Computed values

Task: estimate the RPBE at r2SCAN's lattice result for the complex formed by nitrogen-site carbon and nitrogen-site sulfur in zinc-blende BN (defect charge +1, Cs point symmetry).
Answer: ⟨d(C–B)⟩ (defect C, 3 neighbors, 96-site cell, 1 k-point) 1.571 angstrom